First-principles data

1. gaseous MoCl3(PMe3)⁺, triplet, cation of: trichloro(trimethylphosphine)molybdenum: ωB97X-D3(BJ) r(Mo-Cl) (center to ligand) 2.205 Å, Mo–P separation 2.394 Å, narrowest Cl–Mo–Cl angle 119 deg, max. bond angle Cl-Mo-Cl 120 deg, θ(Cl–Mo–P) 94 deg